DFT results

According to B2GP-PLYP-D3(BJ)//ωB97X-D3(BJ), gaseous HfCl2(NEtMe) (name: dichloro(ethylmethylamido)hafnium) (remark: not checked against measurements) has a vertical ionization energy of 6.88 eV, an adiabatic ionization energy (the cation is rearranged) of 6.37 eV, a vertical electron affinity of 0.78 eV, an adiabatic electron affinity of 0.84 eV and an anion vertical detachment energy of 1.02 eV.
According to B2GP-PLYP-D3(BJ)//ωB97X-D3(BJ), gaseous SeCl(SH) (name: chloro(sulfanyl)selenium) (remark: not checked against measurements) has a vertical ionization energy of 9.27 eV, an adiabatic ionization energy of 8.89 eV, a vertical electron affinity of 0.41 eV, an adiabatic electron affinity of 1.86 eV and an anion vertical detachment energy of 3.29 eV.
At the PBE0-D3(BJ)//ωB97X-D3(BJ) level, gaseous Si(SiH3)3 (name: tris(silyl)silicon) (remark: not checked against measurements) shows a vertical ionization energy of 7.85 eV, a vertical electron affinity of 1.62 eV, an adiabatic electron affinity of 2.39 eV and an anion vertical detachment energy of 3.21 eV.
At the r2SCAN-D4//ωB97X-D3(BJ) level, gaseous Cu(OH)(Me-amd) (name: (N,N'-dimethylacetamidinato)(hydroxo)copper) (remark: not checked against measurements) shows a vertical ionization energy of 7.40 eV and an anion vertical detachment energy (the anion is rearranged) of 2.39 eV.
At the PBE0-D3(BJ)//ωB97X-D3(BJ) level, gaseous N2 (name: nitrogen) shows a vertical ionization energy of 15.75 eV and an adiabatic ionization energy of 15.73 eV.
At the B2GP-PLYP-D3(BJ)//ωB97X-D3(BJ) level, gaseous TaCl2Br2 (name: dibromodichlorotantalum) (remark: not checked against measurements) shows a vertical ionization energy of 7.19 eV, an adiabatic ionization energy of 6.86 eV, a vertical electron affinity of 1.59 eV, an adiabatic electron affinity of 1.87 eV and an anion vertical detachment energy of 2.21 eV.
According to PBE0-D3(BJ)//ωB97X-D3(BJ), gaseous Ge(OEt) (name: ethoxogermanium) (remark: not checked against measurements) has a vertical ionization energy of 6.85 eV, an adiabatic ionization energy of 6.42 eV, a vertical electron affinity of 0.58 eV, an adiabatic electron affinity of 0.75 eV and an anion vertical detachment energy of 0.86 eV.
At the B2GP-PLYP-D3(BJ)//ωB97X-D3(BJ) level, gaseous ZrCl3(Me-amd) (name: trichloro(N,N'-dimethylacetamidinato)zirconium) (remark: not checked against measurements) shows a vertical ionization energy of 8.73 eV, an adiabatic ionization energy of 8.30 eV, a vertical electron affinity of 0.32 eV, an adiabatic electron affinity of 0.70 eV and an anion vertical detachment energy of 1.00 eV.